When ZrCuGe [Pnma] is calculated with LDA (remark: doubtful: it includes the strain energy of another functional's geometry), the energy of formation is -0.64 eV per atom.

When a Br-on-S substitution (site 1 of 2) in Zr6B2CS3 [P-1] (1 in 9) is calculated with HSE06, the density of states within about 0.4 eV of the Fermi level is 0.263 states/eV per atom.

When a Cd-on-In substitution in InGa5P6 [R3] (1 in 4) is calculated with r2SCAN+D3(BJ)-ATM (remark: doubtful), the substitution energy is 1.17 eV.

When a thin (100)-oriented layer of KNa2VO4 (about 14 Å thick (on the ordered crystal's own axes), with S for the outermost O) is calculated with HSE06, the ionization potential is 7.04 eV.

When layered LiMoO2 [R-3m] is calculated with PBEsol, the energy of formation is -1.94 eV per atom.

We ran SCAN+rVV10 on the (100) surface of BaRu2O6 [Pbam] (6.0 Å film) and found that its work function is 4.22 eV.

We ran PBEsol on the (100) surface of K2CuNbSe4 [Fddd] (5.7 Å film) and found that its ionization potential is 3.97 eV.

When NaAg4Cl5 [I4/mmm] is calculated with PBEsol, the volume is 20.4 Å³ per atom.

We ran rVV10 on an In-on-Se substitution in PdSe2O5 [C2/c] (1 in 8) and found that its net spin moment of the cell is 1 μB and its largest spin moment on one atom is 0.300 μB.

We ran r²SCAN on an Ag-on-Mg substitution in CaMg2Ir [Cmcm] (1 in 16) and found that its density of states within about 0.4 eV of the Fermi level is 0.400 states/eV per atom.

When RhPdZnGa [F-43m] is calculated with PET-MAD-S 1.6 (machine-learned potential), the volume is 13.7 Å³ per atom.

When a neutral C vacancy defect in Ti3CAsN [P-3m1] (48-atom cell) is calculated with HISS, the density of states within about 0.4 eV of the Fermi level is 0.300 states/eV per atom.